Calculated properties

At the transition-state theory on ωB97M-V//r²SCAN+rVV10 level, the reaction [C2H3O2]* + Hf(MeCp)2Me2 → Me* + [C2H3O2]Hf(MeCp)2Me (Hf(MeCp)2Me2 = dimethylbis(methylcyclopentadienyl)hafnium) at a full inhibitor layer of acetic acid (bound by AcOH + NH2* → C2H3O2* + NH3; 4.3 per nm²) on a-Si3N4 slab terminated by NH2 (4.3 nm⁻²) and NH (4.3 nm⁻²) (1.16 nm² cell, gas at 10 Pa) (remark: not checked against measurements; an unconfirmed saddle; its edge-sharing tetrahedra may be unusually reactive; one patch of a glass that a learned potential made; the slab has a lower form; with estimated vibrations) shows an Arrhenius parameter E_a for the rate constant from the adsorbed state at 250 °C of 2.41 eV, a common logarithm of the forward reaction rate coefficient (per second, from the adsorbed state) at 250 °C of -12.0, a log10(k_−1/s⁻¹) for the reverse step at 250 °C of -16.4 and a log10 of the reaction probability per impingement at T = 250 °C of -21.1.
According to transition-state theory on rev-vdW-DF2//r²SCAN+rVV10, the reaction MoOCl4 → MoOCl3* + Cl* at a full inhibitor layer of acetic acid (bound by AcOH → C2H3O2* + ½ H2; 7.4 per nm²) on bare W(110) (1.48 nm² cell, gas at 10 Pa) (remark: not checked against measurements; each molecule is taken to wait as the bound ion; from a constrained structure, not a true saddle; the adsorbed precursor is ionized, so this holds only at about one per cell; the inhibitors move aside, over an unknown barrier; the top may be a constrained point on the way into the layer; with estimated vibrations) has an Arrhenius parameter E_a for the rate constant from the adsorbed state at 400 °C of 2.79 eV, a common logarithm of the forward reaction rate coefficient (per second, from the adsorbed state) at 400 °C of -9.1 and a log10 of the forward turnover frequency in s⁻¹ at 400 °C, neglecting the reverse reaction of -9.2.
According to transition-state theory on optB88-vdW//r²SCAN+rVV10, the reaction [C2H3O2]* + Ru(chd)(CO)3 → [C2H3O2]Ru(chd)(CO)2* + CO (Ru(chd)(CO)3 = tricarbonyl(1,3-cyclohexadiene)ruthenium) at a full inhibitor layer of acetic acid (bound by AcOH → C2H3O2* + ½ H2; 7.6 per nm²) on bare Ru(0001) (1.57 nm² cell, gas at 10 Pa) (remark: not checked against measurements; an unconfirmed saddle; with estimated vibrations) has an Arrhenius parameter E_a for the rate constant from the adsorbed state at 250 °C of 2.20 eV, a common logarithm of the forward reaction rate coefficient (per second, from the adsorbed state) at 250 °C of -10.9, a log10(k_−1/s⁻¹) for the reverse step at 250 °C of 7.0 and a log10 of the reaction probability per impingement at T = 250 °C of -24.4.
At the transition-state theory on rev-vdW-DF2//r²SCAN+rVV10 level, the reaction MoF6 → MoF6* (between the inhibitors) at a full inhibitor layer of ethanol (bound by EtOH → C2H5O* + ½ H2; 6.7 per nm²) on bare (100) face of TiN (1.78 nm² cell, gas at 10 Pa) (remark: not checked against measurements; each molecule is taken to wait as the bound ion; from a constrained structure, not a true saddle; its electronic state is in doubt; the adsorbed precursor is ionized, so this holds only at about one per cell; the top may be a constrained point on the way into the layer; with estimated vibrations) shows an Arrhenius parameter E_a for the rate constant from the adsorbed state at 400 °C of 1.30 eV, a common logarithm of the forward reaction rate coefficient (per second, from the adsorbed state) at 400 °C of 2.4 and a log10 of the forward turnover frequency in s⁻¹ at 400 °C, neglecting the reverse reaction of -0.4.
At the transition-state theory on ωB97M-V//r²SCAN+rVV10 level, the reaction OH* + BuSH → SBu* + H2O (BuSH = butanethiol) on methylated amorphous SiO2 as a model for SiOCH, with 2.8 Si–CH3 nm⁻² and 1.4 OH nm⁻² (1.45 nm² cell, gas at 10 Pa) (remark: r2SCAN+rVV10 missed its lab check on sticking probabilities; one patch of a glass that a learned potential made; the slab may have a lower form; with estimated vibrations) shows an Arrhenius parameter E_a for the rate constant from the adsorbed state at 250 °C of 1.77 eV, a common logarithm of the forward reaction rate coefficient (per second, from the adsorbed state) at 250 °C of -5.5, a log10(k_−1/s⁻¹) for the reverse step at 250 °C of 2.8 and a log10 of the reaction probability per impingement at T = 250 °C of -16.2.
At the transition-state theory on rev-vdW-DF2//r²SCAN+rVV10 level, the reaction O-H* + HfCp(OMe)3 → O-Hf(C5H5)(OMe)2* + MeOH (HfCp(OMe)3 = (cyclopentadienyl)trimethoxohafnium) on amorphous Al2O3 with 7.2 OH per nm² (1.11 nm² cell, gas at 10 Pa) (remark: this method missed its lab check on sticking probabilities; a lower path may exist; one patch of a glass that a learned potential made; the slab has a lower form) shows an Arrhenius parameter E_a for the rate constant from the adsorbed state at 250 °C of 0.08 eV, a common logarithm of the forward reaction rate coefficient (per second, from the adsorbed state) at 250 °C of 10.9, a log10(k_−1/s⁻¹) for the reverse step at 250 °C of 11.8 and a log10 of the reaction probability per impingement at T = 250 °C of 0.0.
According to transition-state theory on r²SCAN+rVV10, the reaction MoOCl4 → MoOCl3* + Cl* on pristine Cu(111) (0.88 nm² cell, gas at 10 Pa) (remark: this method missed its lab check on sticking probabilities) has an Arrhenius parameter E_a for the rate constant from the adsorbed state at 250 °C of 0.26 eV, a log10 of the forward prefactor in s⁻¹ at 250 °C, with the adsorbed state as the initial state of 12.9, a common logarithm of the forward reaction rate coefficient (per second, from the adsorbed state) at 250 °C of 10.3, a log10(k_−1/s⁻¹) for the reverse step at 250 °C of 8.1 and a log10 of the forward turnover frequency in s⁻¹ at 250 °C, neglecting the reverse reaction of 4.2.
According to transition-state theory on HSE06-D3(BJ)//r²SCAN+rVV10, the reaction [C5H7O2]* + Hf(MeCp)2Me(OMe) → Me* + [C5H7O2]Hf(MeCp)2(OMe)* (Hf(MeCp)2Me(OMe) = methoxo(methyl)bis(methylcyclopentadienyl)hafnium) at a full inhibitor layer of acetylacetone (enol) (bound by Hacac + OH* → C5H7O2* + H2O; 3.3 per nm²) on amorphous HfO2 with 6.7 OH per nm² (1.19 nm² cell, gas at 10 Pa) (remark: not checked against measurements; an unconfirmed saddle; one patch of a glass that a learned potential made; with estimated vibrations) has an Arrhenius parameter E_a for the rate constant from the adsorbed state at 250 °C of 2.17 eV, a common logarithm of the forward reaction rate coefficient (per second, from the adsorbed state) at 250 °C of -10.1 and a log10 of the forward turnover frequency in s⁻¹ at 250 °C, neglecting the reverse reaction of -18.0.
At the transition-state theory on HSE06-D3(BJ)//r²SCAN+rVV10 level, the reaction Ge-H* + SiH4 → Ge-SiH3* + H2 on hydrogen-passivated Si0.5Ge0.5(100)-(2×1) surface with a single H on every dimer atom (1.22 nm² cell, gas at 10 Pa) (remark: r2SCAN+rVV10 missed its lab check on sticking probabilities; one random arrangement of the alloy) shows an Arrhenius parameter E_a for the rate constant from the adsorbed state at 250 °C of 2.00 eV, a common logarithm of the forward reaction rate coefficient (per second, from the adsorbed state) at 250 °C of -7.4, a log10(k_−1/s⁻¹) for the reverse step at 250 °C of -11.1 and a log10 of the reaction probability per impingement at T = 250 °C of -19.2.
At the transition-state theory on optB88-vdW//r²SCAN+rVV10 level, the reaction Si-H* + Si3H8 → Si-SiH3* + SiH3(SiH3) on H-terminated Si(100)-(2×1), one H per surface dimer atom (1.18 nm² cell, gas at 10 Pa) (remark: r2SCAN+rVV10 missed its lab check on sticking probabilities) shows an Arrhenius parameter E_a for the rate constant from the adsorbed state at 250 °C of 2.23 eV, a common logarithm of the forward reaction rate coefficient (per second, from the adsorbed state) at 250 °C of -8.8, a log10(k_−1/s⁻¹) for the reverse step at 250 °C of -9.7 and a log10 of the reaction probability per impingement at T = 250 °C of -21.1.
According to transition-state theory on r²SCAN+rVV10, the reaction HfCl4 → HfCl3* + Cl* at a full inhibitor layer of acetylacetone (enol) (bound by Hacac → C5H7O2* + ½ H2; 3.3 per nm²), less one molecule per cell, on pristine Mo(110) (1.54 nm² cell, gas at 10 Pa) (remark: not checked against measurements; with estimated vibrations) has an Arrhenius parameter E_a for the rate constant from the adsorbed state at 250 °C of 0.12 eV, a log10 of the forward prefactor in s⁻¹ at 250 °C, with the adsorbed state as the initial state of 13.1, a common logarithm of the forward reaction rate coefficient (per second, from the adsorbed state) at 250 °C of 11.9, a log10(k_−1/s⁻¹) for the reverse step at 250 °C of 10.0 and a log10 of the forward turnover frequency in s⁻¹ at 250 °C, neglecting the reverse reaction of 4.1.